Within DFT-PBEsol, monoclinic Na₃LiCu₄S₄ (space group No. 12) is found to have an electron effective mass m* of 0.11 m₀.